Calculated properties

Crystal & Symmetry & System & Theory & Specific surface energy [J m⁻²] \\
\hline
LiSnTe$_{2}$ & C2/c & (001) face & r²SCAN & 0.2 \\